Simulation summary

With LDA, we obtain for Zn_Mn in Sc₂MnSe₄ (I4₁/amd) (1/4 substitution) a net spin magnetic moment per cell of 15 Bohr magnetons and a maximum site-projected spin moment of 4.312 Bohr magnetons. Calculations on a slab model of the (100) surface of RbC₂N₃ (approximately 9 Å thick) with LDA yield a calculated band gap of 4.34 eV. With PBEsol+D3(BJ), we obtain for neutral V_Au (site 2 of 2) in LiAgAu₂I₈ (P-1) (24-site supercell, all Δμ = 0 relative to the elemental phases) (remark: doubtful: it includes the strain energy of another functional's geometry) an E_form of 1.02 eV. Calculations on ordered Ge₁.₅Si₁.₅N₄ (P-6) with PBEsol yield a unit-cell parameter a of 7.835 Å and a length of lattice vector c of 2.995 Å. Calculations on Pt₁₀TlInAsP (Pmm2) with PBEsol yield a calculated band gap of 0.00 eV. Calculations on Al₆P₄SbAs (Cm) with HSE06@PBE yield a calculated band gap of 1.75 eV. Calculations on GaAuS₃ (Cc) with PET-MAD-S 1.6 (machine-learned potential) yield a K_0 of 32 GPa. With EAM (force field), we obtain for B2 TiCo a V/N of 14.2 Å³/atom. Calculations on ordered Hf₀.₅Zr₀.₅Se₂ (C2/m) with PBE+D3(BJ) yield an E_f of -1.34 eV/atom. Calculations on neutral Oᵢ in calcium fluoride (Fm-3m) (48 atoms/cell) with PBE yield a net spin magnetic moment per cell of 2 Bohr magnetons and a maximum site-projected spin moment of 1.645 Bohr magnetons. With PBE, we obtain for Mg substituting for Li in RbLi2H3 (P-3m1) (25% Mg) a unit-cell parameter a of 3.399 Å, a length of lattice vector c of 8.478 Å, an average distance from the dopant site to its 6 nearest neighbors of 2.215 Å and a per-atom volume change ΔV/V_0 of 4.247 %. Calculations on neutral Se_Mo (site 1 of 3) in ordered W₀.₂₅Mo₀.₇₅Se₂ (Pmm2) (24-site supercell, all Δμ = 0 relative to the elemental phases) with r²SCAN+rVV10 yield an E_form of 5.49 eV. With PBEsol, we obtain for the CoCu₂Ti (110) surface (P4mm) (film 8.6 angstroms in thickness) a mean NN distance of 2.368 Å, a slab thickness d between the centres of the outermost atoms of 6.752 Å and a shortest interatomic distance d_min of 2.262 Å. Calculations on Cs₂H₄AsPO₈ (Pm) with PBEsol (remark: doubtful: the cell and its end members may not have kept one structure) yield an enthalpy of mixing ΔH_mix from the P21/m end members CsH₂PO₄ and CsH₂AsO₄ of 2.352 meV per atom. Calculations on Al₂Ga₂P₃As (Amm2) with PBE yield a V/N of 21.7 Å³/atom. Calculations on a sheet of Bi2Sb2SeTe5 (Pm) (2 layers) with HSE06@PBE yield a calculated band gap of 0.71 eV.